| formula | symmetry | method | remark | ΔH_mix relative to YSb (Fm-3m) and ScSb (Fm-3m) [meV atom⁻¹] |
|---|---|---|---|---|
| Y2ScSb3 | Immm | PBEsol | doubtful: it includes the strain energy of another functional's geometry | 16.69 |